Computed values

At the transition-state theory on r2SCAN-D4//PBE0-D3(BJ) level, the gas-phase reaction CoHBr → Co + HBr (remark: not checked against measurements; the saddle lies below the separated products) shows a log10 of the HPL rate constant k∞ in s⁻¹ at 200 °C of -9.9, a log10 of the HPL rate constant k∞ in s⁻¹ at 300 °C of -5.5 and a log10 of the HPL rate constant k∞ in s⁻¹ at 400 °C of -2.5.

According to transition-state theory on PBE0-D3(BJ), the gas-phase reaction Si(nPr)F3 → SiHF3 + propene (remark: not checked against measurements) has a log10 of the HPL rate constant k∞ in s⁻¹ at 200 °C of -22.6, a log10 of the HPL rate constant k∞ in s⁻¹ at 300 °C of -16.3 and a log10 of the HPL rate constant k∞ in s⁻¹ at 400 °C of -11.9.

At the transition-state theory on PBE0-D3(BJ) level, the gas-phase reaction AlH2(SMe) → AlH + MeSH (remark: not checked against measurements) shows a log10 of the HPL rate constant k∞ in s⁻¹ at 200 °C of -14.1, a log10 of the HPL rate constant k∞ in s⁻¹ at 300 °C of -9.2 and a log10 of the HPL rate constant k∞ in s⁻¹ at 400 °C of -5.8.

At the transition-state theory on PBE0-D3(BJ) level, the gas-phase reaction GaH2Br → GaH + HBr (remark: not checked against measurements; the saddle lies below the separated products) shows a log10 of the HPL rate constant k∞ in s⁻¹ at 200 °C of -8.2, a log10 of the HPL rate constant k∞ in s⁻¹ at 300 °C of -4.3 and a log10 of the HPL rate constant k∞ in s⁻¹ at 400 °C of -1.6.

According to transition-state theory on PBE0-D3(BJ), the gas-phase reaction InCl2(OEt) → InCl2(OH) + C2H4 (remark: not checked against measurements) has a log10 of the HPL rate constant k∞ in s⁻¹ at 200 °C of -12.9, a log10 of the HPL rate constant k∞ in s⁻¹ at 300 °C of -8.3 and a log10 of the HPL rate constant k∞ in s⁻¹ at 400 °C of -5.0.

According to transition-state theory on CCSD(T)//PBE0-D3(BJ), the gas-phase reaction SnMe3(OEt) → SnHMe3 + MeCHO (remark: not checked against measurements) has a log10 of the HPL rate constant k∞ in s⁻¹ at 200 °C of -10.3, a log10 of the HPL rate constant k∞ in s⁻¹ at 300 °C of -6.1 and a log10 of the HPL rate constant k∞ in s⁻¹ at 400 °C of -3.2.

At the transition-state theory on ωB97M-V//PBE0-D3(BJ) level, the gas-phase reaction GeEt2 → GeHEt + C2H4 (remark: not checked against measurements; the saddle lies below the separated products) shows a log10 of the HPL rate constant k∞ in s⁻¹ at 200 °C of 4.3, a log10 of the HPL rate constant k∞ in s⁻¹ at 300 °C of 5.8 and a log10 of the HPL rate constant k∞ in s⁻¹ at 400 °C of 6.9.

At the transition-state theory on PBE0-D3(BJ) level, the gas-phase reaction Sn(tBu)(NMe2)3 → SnH(tBu)(NMe2)2 + MeN=CH2 (remark: not checked against measurements) shows a log10 of the HPL rate constant k∞ in s⁻¹ at 200 °C of -12.2, a log10 of the HPL rate constant k∞ in s⁻¹ at 300 °C of -7.8 and a log10 of the HPL rate constant k∞ in s⁻¹ at 400 °C of -4.6.